DFT (PBE) gives CdP<sub>4</sub> (P2<sub>1</sub>/c) a formation energy of -0.1 eV atom⁻¹.